Simulation summary

At the r2SCAN with HSE06 band edges level, a Ga vacancy defect in monoclinic Ga2O3 (site 4i at 0.09 0 0.29) (remark: further charges may be stable) shows a transition level above valence band (-2/-3) of 2.02 eV and a transition level below conduction band (-2/-3) of 2.16 eV. According to DFT-r2SCAN, the orthorhombic Sc2ZrN3(103) surface (space group Immm, orthorhombic) (terminated by Sc2ZrN3 over Sc2ZrN3) has a surface energy of 1.47 J/m². At the r2SCAN+rVV10 level, the (010) surface of Y5PtBi2 (space group Pnma) (ending in Bi over Y) shows a surface energy of 1.24 J/m². According to PBE0, a defect pair of a Zr vacancy defect and a F atom occupying an O lattice site in monoclinic ZrO2 (space group P21/c, monoclinic) (remark: the host may rearrange around F_O–v_Zr(+1); F_O–v_Zr can rearrange into a lower defect; the host may rearrange around v_Zr(0); v_Zr can rearrange into a lower defect) has a binding energy (positive if they attract) (F_O(+1) + v_Zr(0) → F_O–v_Zr(+1)) of 0.40 eV. At the DFT-r2SCAN level, the (211) surface of SrGeO3 (space group Pm-3m) (ending in half a plane of O over SrGeO) shows a tensile surface stress averaged over directions of 0.0 N/m. At the DFT-r2SCAN level, the monoclinic MgSeO3·2H2O(010) surface (space group P21/c, monoclinic) (terminated by H (out of OH) over H, O (out of MgSeOH), O, O, MgSeH (out of MgSeOH), O, O (out of OH) and H, from the bulk band edges) shows an electron affinity of 1.96 eV. At the DFT-HSE06 level, the monoclinic AlVO4(100) surface (space group C2/m, monoclinic) (terminated by O over V, from the bulk band edges) shows an electron affinity of 6.56 eV. At the DFT-r2SCAN level, the (010) surface of GdCoSi2 (space group Cmcm) (ending in Si over Gd) shows a surface energy of 1.71 J/m². According to DFT-HSE06, Cl on O's site in Ca(OH)Cl (space group P63mc) has a transition level above valence band (+1/-1) of 4.29 eV and a transition level below conduction band (+1/-1) of 2.61 eV. According to DFT-r2SCAN, the orthorhombic TiMnSi2(010) surface (space group Pbam, orthorhombic) (terminated by 2 Mn over 2 Ti) has a work function of 3.77 eV. According to r2SCAN+rVV10 with HSE06 band edges, interstitial Li in rhombohedral PtS2 (space group R-3m, rhombohedral) has an emission width at 300 K (hole capture at charge 0) of 0.23 eV. At the DFT-HSE06 level, a random mixed crystal of CuAl0.875Ga0.125Se2 (space group I-42d, tetragonal) shows a calculated band gap of 2.11 eV. According to r2SCAN with HSE06 band edges, N on C's site in B4C (space group Cm) (site 2a at 0.57 0 0.92, in the growth that favours it most) has a formation energy with Fermi level in mid gap of 1.66 eV. According to DFT-r2SCAN, the (001) surface of K4(H6TeO6)(P4O12)·2H2O (space group C2/c) (ending in H over O, KHO (out of KH2O3) and OP, from the bulk band edges) has an electron affinity of 2.46 eV. According to r2SCAN with HSE06 band edges, a Cl atom occupying an O lattice site in monoclinic wolframite ScNbO4 (site 4g at 0.24 0.11 0.59) has a unpaired electrons (charge +1) of 0.00, a unpaired electrons (charge 0) of 1 and a unpaired electrons (charge -1) of 0.00. According to r2SCAN with HSE06 band edges, a Ga vacancy defect in tetragonal MgGa2SiAs4 (space group I-42m, tetragonal) (remark: further charges may be stable) has a unpaired electrons (charge +3) of 0.00, a unpaired electrons (charge +1) of 0.00, a unpaired electrons (charge -2) of 1 and a unpaired electrons (charge -3) of 0.00. According to PBE0, Sc on Hf's site next to Sc on Hf's site in monoclinic HfO2 (space group P21/c) has a binding energy (positive if they attract) (Sc_Hf(0) + Sc_Hf(0) → Sc_Hf–Sc_Hf(0)) of 1.21 eV and a binding energy (positive if they attract) (Sc_Hf(-1) + Sc_Hf(-1) → Sc_Hf–Sc_Hf(-2)) of -0.18 eV. At the DD-RSH-CAM level, a Sb atom occupying a Ge lattice site in monoclinic ZrGe2O6 (space group C2/c, monoclinic) shows a transition level above valence band (+1/-1) of 5.28 eV and a transition level below conduction band (+1/-1) of 2.91 eV. According to r2SCAN+rVV10 with HSE06 band edges, a Co atom occupying a Mg lattice site in zinc blende MgSe (remark: further charges may be stable) has a unpaired electrons (charge +1) of 4, a unpaired electrons (charge 0) of 3 and a unpaired electrons (charge -1) of 2. According to DFT-HSE06, a defect pair of an O vacancy defect and a Zr atom occupying a Sc lattice site in cubic Sc2O3 (space group Ia-3, cubic) has a transition level above valence band (0/-1) of 5.27 eV, a transition level below conduction band (0/-1) of 0.43 eV, a transition level above valence band (-1/-2) of 5.59 eV and a transition level below conduction band (-1/-2) of 0.11 eV. According to DFT-r2SCAN, the cubic TaNiGa(100) surface (space group F-43m, cubic) (terminated by TaGa over Ni, from the bulk band edges) has an electron affinity of 4.20 eV. According to r2SCAN+rVV10, the rhombohedral ordered Mg0.5Hg0.5Te(11-20) surface (space group R3m, rhombohedral) (terminated by MgHgTe2 over MgHgTe2, from the bulk band edges) has an electron affinity of 4.77 eV. According to r2SCAN with HSE06 band edges, Li on Ca's site in Ca3Al2P4 (space group C2/c) (site 8f at 0.12 0.37 0.97) has a transition level above valence band (0/-1) of 0.02 eV and a transition level below conduction band (0/-1) of 1.91 eV. According to DD-RSH-CAM, interstitial Au in MgO (remark: further charges may be stable) has a transition level above valence band (+3/+1) of 2.17 eV, a transition level below conduction band (+3/+1) of 6.39 eV, a transition level above valence band (+1/0) of 6.51 eV, a transition level below conduction band (+1/0) of 2.05 eV, a transition level above valence band (0/-1) of 6.80 eV and a transition level below conduction band (0/-1) of 1.77 eV.